formula  space group  case  functional  remark  e²qQ/h of ²⁷Al [MHz]  Voronoi spin population of the atom [electrons]
2H-AlN  -  H interstitial defect, charge 0, spin 1/2, about C3v symmetry, nucleus: Al with 4 N at 1.89 to 1.92 Å and 1 H at 1.97 Å, 1.97 Å from the atom with the most spin, mean of 3 alike  DD-PBE0 on HSE06 geometries  this charge is never the stable one  2.60  0.004
α-Al2O3  R-3c  Ge on Al's site next to a vacancy of Al, charge 0, spin 1, about C1 symmetry, nucleus: Al with 6 O at 1.84 to 1.99 Å, 1.87 Å from the atom with the most spin, mean of 2 alike  PBEsol on HSE06 geometries  the ground state is unsure  -1.78  -0.003